Calculated properties

formula  method  remark  result
Cu/Cu(111), single adatom at an A-type step with alternating Cu and Ge edge atoms  transition-state theory on r²SCAN+rVV10  this method missed its lab check on barriers; the added element's arrangement is assumed  terrace hopping rate per path at 25 °C 5.5e+10 s⁻¹
one adsorbed Rh atom at a B-type step (triangular microfacet) of Rh(111) with an alternating Rh–Mn step edge  transition-state theory on RPBE with PBEsol's prefactor  the same calculation in r2SCAN+rVV10 missed its lab check on barriers; the adatom is metastable, as it's lower once it enters or rearranges the surface; the added element's arrangement is assumed  terrace hopping rate per path at 25 °C 1.4e+09 s⁻¹; terrace hopping rate per path at 100 °C 6.3e+09 s⁻¹; terrace hopping rate per path at 250 °C 3.4e+10 s⁻¹; terrace hopping rate per path at 400 °C 8.6e+10 s⁻¹